First-principles data

## Ca2SbH in Cmcm
HSE06 hybrid DFT results
calculated smallest direct gap: 1.89 eV

## Ti2VO4 in Imma
HSEsol results
calculated smallest direct gap: 1.82 eV
density: 4.62 g/cc
signed distance to the hull of all other phases (positive above): 54 meV atom⁻¹

## Sr<sub>3</sub>MoN<sub>4</sub> in Pbca
HSE06 hybrid DFT results
calculated smallest direct gap: 3.28 eV
density: 4.68 g/cc
signed distance to the hull of all other phases (positive above): -62 meV atom⁻¹

## SrIn2P2 in P63/mmc
HSE06 hybrid DFT results
calculated smallest direct gap: 1.02 eV
bandgap calculated with spin–orbit coupling (SOC): 1.02 eV

## YCuSeS in P3m1
HSE06 hybrid DFT results
calculated smallest direct gap: 2.78 eV
bandgap calculated with spin–orbit coupling (SOC): 2.14 eV

## Gd2Ru2O7 in Fd-3m
r2SCAN meta-GGA results
calculated smallest direct gap: 0.34 eV

## YScO3 in Ibca
HSE06 hybrid DFT results
calculated smallest direct gap: 5.64 eV

## CaFe<sub>2</sub>Si<sub>4</sub>O<sub>12</sub> in C2
r2SCAN+U results
calculated smallest direct gap: 2.99 eV